Compound  Case  Theory  Remark  Result
a-InZnO (In:Zn = 1:2)  O atom (bonded to 2 In and 2 Zn; 2.53 Å from the defect) at an O vacancy holding one H (charge +1; as H on metal; the missing O was bonded to 2 In and 2 Zn; nearest metals Zn at 2.0 Å, In at 2.1 Å, Zn at 2.1 Å, In at 2.5 Å and Zn at 2.9 Å)  HSE06 on r²SCAN geometries  such values missed their lab check; a learned potential made the glass  C_Q (e²qQ/h) of ¹⁷O -3.75 MHz
amorphous oxide with a metal composition of In:Ga:Zn = 1:3:2  O atom (bonded to 1 In and 2 Ga; 3.63 Å from the defect) at an O vacancy (charge +2; the missing O was bonded to 1 In, 2 Ga and 1 Zn; nearest metals In at 2.0 Å, Ga at 2.3 Å, Zn at 2.4 Å, Ga at 2.4 Å and In at 2.7 Å)  DFT (r2SCAN)  such values missed their lab check; a learned potential made the glass; includes a lasting rearrangement of the glass  C_Q (e²qQ/h) of ¹⁷O 4.11 MHz; quadrupolar asymmetry parameter ηQ 0.34
amorphous oxide with a metal composition of In:Ga:Zn = 3:2:1  O atom (bonded to 2 In and 1 Zn; to 3 In and 1 Zn without the defect; 2.79 Å from the defect) at an O vacancy (charge +2; the missing O was bonded to 2 In and 1 Ga; nearest metals Ga at 2.3 Å, In at 2.5 Å, In at 2.6 Å, Zn at 2.9 Å and In at 3.1 Å)  HSE06 on r²SCAN geometries  such values missed their lab check; a learned potential made the glass  C_Q (e²qQ/h) of ¹⁷O 3.17 MHz
amorphous Ga-Zn oxide (Ga:Zn = 1:5)  O atom (bonded to 1 Ga and 3 Zn; 2.91 Å from the defect) (the higher in coupling of 2 such) at interstitial H (charge -1; as a hydroxyl; nearest metals Ga at 2.2 Å, Ga at 2.5 Å, Zn at 2.6 Å, Zn at 2.6 Å and Zn at 2.9 Å)  LAK on r²SCAN geometries  such values missed their lab check; a learned potential made the glass; it may ionize in a larger cell; metals trap two of the electrons, and in HSE06 such forms are almost never as stable as charge +1  C_Q (e²qQ/h) of ¹⁷O 2.83 MHz
amorphous oxide with a metal composition of In:Ga:Zn = 1:3:6  O atom (bonded to 1 In, 1 Ga and 2 Zn; 3.78 Å from the defect) at an O vacancy (charge +2; the missing O was bonded to 4 Zn; nearest metals Zn at 2.1 Å, Zn at 2.6 Å, Zn at 2.8 Å, Zn at 2.9 Å and Ga at 3.5 Å)  DFT (r2SCAN)  such values missed their lab check; a learned potential made the glass  C_Q (e²qQ/h) of ¹⁷O -2.86 MHz; quadrupolar asymmetry parameter ηQ 0.68
a-InZnO (In:Zn = 5:1)  O atom (bonded to 3 In at 2.04 to 2.12 Å), defect-free, melt-quenched sample 5  HSE06 on r²SCAN geometries  such values missed their lab check; a learned potential made the glass; the sign means little, as η is near 1  C_Q (e²qQ/h) of ¹⁷O -4.97 MHz
a-InZnO (In:Zn = 1:3)  O atom (neighbours Zn at 1.88 Å (which has 3 O), Zn at 1.95 Å (4 O), Zn at 1.99 Å (4 O), Zn at 2.00 Å (4 O); 3.8 Å from the defect) at an O vacancy with one H 3.4 Å away (charge -1; as H on metal; the missing O was bonded to 3 In and 1 Zn; the metals nearest to the vacant site are In at 1.7 Å, Zn at 2.0 Å, Zn at 2.2 Å, Zn at 2.7 Å and Zn at 3.0 Å)  DFT (r2SCAN)  such values missed their lab check; a learned potential made the glass; it may ionize in a larger cell; metals trap two of the electrons, and in HSE06 such forms are almost never as stable as charge +1  C_Q (e²qQ/h) of ¹⁷O 3.41 MHz; quadrupolar asymmetry parameter ηQ 0.15
amorphous oxide with a metal composition of In:Ga:Zn = 3:1:1  O atom (bonded to 2 In and 1 Ga; to 2 In and 2 Ga without the defect; 2.94 Å from the defect) at interstitial H (charge -1; as a hydroxyl; nearest metals Ga at 2.5 Å, In at 2.7 Å, Ga at 2.7 Å, In at 2.9 Å and Ga at 3.1 Å)  LAK on r²SCAN geometries  such values missed their lab check; a learned potential made the glass; it may ionize in a larger cell; metals trap two of the electrons, and in HSE06 such forms are almost never as stable as charge +1; includes a lasting rearrangement of the glass  C_Q (e²qQ/h) of ¹⁷O 3.24 MHz
amorphous Ga-Zn oxide (Ga:Zn = 5:1)  O atom (bonded to 2 Ga and 1 Zn at 1.86 to 1.93 Å), defect-free, quenched sample 7  DFT (r2SCAN)  such values missed their lab check; a learned potential made the glass  C_Q (e²qQ/h) of ¹⁷O 5.48 MHz; quadrupolar asymmetry parameter ηQ 0.30
a-GaZnO (Ga:Zn = 1:2)  O atom (bonded to 1 Ga and 3 Zn at 1.86 to 2.06 Å), defect-free, melt-quenched sample 3  HSE06 on r²SCAN geometries  such values missed their lab check; a learned potential made the glass  C_Q (e²qQ/h) of ¹⁷O -2.84 MHz
a-InZnO (In:Zn = 2:1)  O atom (bonded to 4 In at 2.06 to 2.25 Å), defect-free, melt-quenched sample 4  DFT (r2SCAN)  such values missed their lab check; a learned potential made the glass; the sign means little, as η is near 1  C_Q (e²qQ/h) of ¹⁷O 2.50 MHz; quadrupolar asymmetry parameter ηQ 0.90
amorphous oxide with a metal composition of In:Ga:Zn = 5:1:3  O atom (bonded to 1 In and 3 Zn; 3.84 Å from the defect) at an O vacancy holding one H (charge -1; as H on metal; the missing O was bonded to 3 In and 1 Zn; nearest metals In at 2.0 Å, In at 2.0 Å, Zn at 2.3 Å, In at 2.5 Å and In at 3.7 Å)  DFT (r2SCAN)  such values missed their lab check; a learned potential made the glass; it may ionize in a larger cell; metals trap two of the electrons, and in HSE06 such forms are almost never as stable as charge +1  C_Q (e²qQ/h) of ¹⁷O -1.58 MHz; quadrupolar asymmetry parameter ηQ 0.51
a-InZnO (In:Zn = 1:5)  O atom (bonded to 2 In and 2 Zn; 2.80 Å from the defect) at an O vacancy holding two H (charge +2; as one H on metal and a hydroxyl; the missing O was bonded to 2 In and 2 Zn; nearest metals Zn at 1.9 Å, Zn at 1.9 Å, In at 2.6 Å, In at 2.9 Å and Zn at 3.3 Å)  HSE06 on r²SCAN geometries  such values missed their lab check; a learned potential made the glass  C_Q (e²qQ/h) of ¹⁷O 2.86 MHz
amorphous oxide with a metal composition of In:Ga:Zn = 2:1:1  O atom (bonded to 2 In and 2 Ga; 3.99 Å from the defect) at an O vacancy with one H 2.9 Å away (charge -1; as H on metal; the missing O was bonded to 2 In, 1 Ga and 1 Zn; the metals nearest to the vacant site are Ga at 1.6 Å, In at 1.9 Å, Zn at 2.3 Å, In at 2.3 Å and Zn at 3.0 Å)  LAK on r²SCAN geometries  such values missed their lab check; a learned potential made the glass; it may ionize in a larger cell; metals trap two of the electrons, and in HSE06 such forms are almost never as stable as charge +1  C_Q (e²qQ/h) of ¹⁷O -2.92 MHz
am-In2O3  O atom (bonded to 3 In; 3.59 Å from the defect) at an O vacancy holding one H (charge +1; as H on metal; the missing O was bonded to 4 In; nearest metals In at 2.2 Å, In at 2.3 Å, In at 2.3 Å, In at 2.6 Å and In at 3.9 Å)  LAK on r²SCAN geometries  such values missed their lab check; a learned potential made the glass  C_Q (e²qQ/h) of ¹⁷O 3.55 MHz
a-InGaO (In:Ga = 1:5)  O atom (bonded to 2 In and 1 Ga; 3.14 Å from the defect) at an O vacancy (charge 0; the missing O was bonded to 1 In and 2 Ga; nearest metals In at 1.8 Å, Ga at 1.8 Å, Ga at 3.0 Å, Ga at 3.1 Å and Ga at 3.5 Å)  HSE06 on r²SCAN geometries  such values missed their lab check; a learned potential made the glass  C_Q (e²qQ/h) of ¹⁷O -3.91 MHz